Crystal; Symmetry; Case; Functional; Remark; Log10 of the vacancies per host atom needed to trap half of the P (100 °C); Log10 of the vacancies per host atom needed to trap half of the P (400 °C); Log10 of the vacancies per host atom needed to trap half of the P (800 °C)
tetragonal Al2Cu; I4/mcm; phosphorus trapped by the aluminum vacancy; PBEsol on rescaled r2SCAN geometries; not checked against measurements; -29.0; -16.2; -10.3